Simulation summary

At the r2SCAN meta-GGA level, Li diffusing interstitially in monoclinic zirconia (#14) (path: the lowest for long-range travel within one plane, charge +1) (remark: a rival form or path lies close; not checked against measurements) shows a migration volume (positive if pressure raises the barrier) of 1.6 Å^3, a slope of migration energy vs. tensile biaxial strain in the (001) plane of -38 meV/% and a slope of the hopping barrier versus tensile strain for uniaxial loading along [100] of 28 meV/%.